We ran GGA-PBEsol on Cu1 O14 S2 Te2 Y2 (No. 2) (remark: doubtful) and found that its hole conductivity effective mass (directional harmonic mean) is 4.062 m_0.

We ran GGA-PBEsol on As1 Br6 Fr2 Na1 (No. 225) and found that its hole conductivity effective mass (directional harmonic mean) is 1.682 m_0, its arithmetic mean of the Voigt and Reuss shear moduli is 9.91 GPa, its VRH Young's modulus is 25.18 GPa, its C11 is 36.64 GPa and its C12 is 9.20 GPa.

When C1 Sc1 Se1 Y1 (No. 160) is calculated with r²SCAN, the hole conductivity effective mass (directional harmonic mean) is 0.464 m_0.

We ran GGA-PBEsol on Ca1 N2 Sr1 Zn1 (No. 107) (remark: doubtful) and found that its hole conductivity effective mass (directional harmonic mean) is 0.752 m_0.